DFT results

- Nb_2 on Ru(0001) with every fcc hollow filled by H: r2SCAN+rVV10 (remark: this method missed its lab check; reactions weren't searched for, so a lower one may exist) relative energy of the surface-bond-cleaving geometry versus the lowest-lying intact geometry -2.08 eV
- adsorbed Co2 cluster on an α-cristobalite SiO₂(101) slab with areal densities of 2.4 nm⁻² for OSi(CH3)3 and 2.4 nm⁻² for OH: r2SCAN+rVV10 (remark: this method missed its lab check; reactions weren't searched for, so a lower one may exist) relative energy of the surface-bond-cleaving geometry versus the lowest-lying intact geometry -0.63 eV